InGaZnO4 (amorphous), O atom (bonded to 1 In, 1 Ga and 2 Zn; to 1 In, 1 Ga and 1 Zn without the defect; 3.58 Å from the defect) at interstitial H (charge +1; as a hydroxyl; nearest metals Zn at 2.5 Å, Zn at 2.5 Å, In at 2.6 Å, In at 2.8 Å and In at 3.1 Å) by r2SCAN (remark: not checked against measurements; a learned potential made the glass; includes a lasting rearrangement of the glass; without the cell's charged background, about 0.2 eV higher per unit of positive charge; with the core hole its sign may differ) → initial-state O 1s binding energy relative to the average for oxygen in the defect-free film 0.87 eV, O 1s binding energy shift in the initial-state approximation, relative to the same atom without the defect 0.60 eV